Calculated properties

OH-terminated α-cristobalite SiO2(101) with 4.9 single Si-OH groups per nm², band of the O-H stretch of OH bonded to Si (2 modes per cell) at the reacting site before the step O-H* + Si(nPr)Cl3 → O-SiCl3* + C3H8, lateral cell size 1.6 nm²
functional: rev-vdW-DF2
mean length of the stretching bonds: 0.976 Å

Si(100)-(2×1) surface made up of H–Si–Si–NH2 dimers with all NH2 groups on one side of the row, band of the Mo-Cl stretch of Cl bonded to Mo (mixed with the wag of NH2 bonded to Si; 2 modes per cell) at the reacting site after the step N-H* + MoO2Cl2 → N-MoO2Cl* + HCl, lateral cell size 1.2 nm²
functional: PBEsol
remark: the product may have lower forms
mean length of the stretching bonds: 2.269 Å